## Zr2HfS3Se3 [No. 146], ultrathin sheet, 1-layer slab
HISS+SOC results
remark: doubtful
ionization potential: 6.7 eV

## Sr3SeTe2 [No. 71], (100) surface plane, t_film = 9.1 Å
mTASK results
ionization potential: 4.3 eV

## Ag2KPSe4 [No. 121], (100) surface plane, t_film = 10.3 Å
HSE06 results
ionization potential: 5.3 eV

## WMoVSe6, neutral Mo-on-Se antisite (next to 2 Mo and 1 W) in a sheet, 27-atom cell
r2SCAN+rVV10 results
remark: doubtful
ionization potential: 4.8 eV

## SnZrBr6 [R-3], (11-20) surface, 13.6 Å film
rMS-RPBEl results
remark: doubtful: the cells may differ in a second way, such as a distortion that only some of them made, so their differences needn't come from the stated change
ionization potential: 6.8 eV

## In3Ga2P4Sb [Cm], (010) surface, 6.2 Å film
r2SCAN+D3(BJ)-ATM results
ionization potential: 5.4 eV

## RbGeF2Cl [No. 11], (010) surface plane, t_film = 18.0 Å
PBEsol+D3(BJ) results
ionization potential: 5.9 eV

## TlRb2Br3 [No. 71], (100) surface plane, t_film = 9.5 Å
TM results
ionization potential: 5.2 eV